Formula  Case  Theory  Remark  ΔE_ads relative to the clean surface (positive = weaker adsorption) [eV]
atomic oxygen adsorbed on the Ru(0001) surface with 2.5 preadsorbed acetylacetonate ligands per nm²  1.59 nm² cell, acac: acetylacetonate  optB88-vdW//rev-vdW-DF2  the same calculation in rev-vdW-DF2 missed its lab check on clean surfaces; the clean surface's cell may differ in width  -0.01
COOH_ad on the molybdenum (110) facet already bearing Cp ligands at a surface density of 2.3 nm⁻²  cell cross-section 1.75 nm^2  optB88-vdW//rev-vdW-DF2  the same calculation in rev-vdW-DF2 missed its lab check on clean surfaces; the clean surface's cell may differ in width  -0.14
Ir(acac)(CO)2 adsorbed on Ir(111) precovered with 11.2 Al per nm²  1.61 nm² cell, acac: acetylacetonate  rev-vdW-DF2  this method missed its lab check on clean surfaces; the surface itself rearranges; a bond is so stretched that an adsorbate may be little more than its pieces; the layer rearranges into a higher form than its reference, and a lower one may exist; it may split as it lands; the search may have missed a lower arrangement of the layer; it binds differently on the clean surface  -0.90
Rh(acac) adsorbed on Rh(111) precovered with 2.5 I per nm²  1.57 nm² cell, acac: acetylacetonate  optB88-vdW//rev-vdW-DF2  the same calculation in rev-vdW-DF2 missed its lab check on clean surfaces; the clean surface's cell may differ in width  -0.21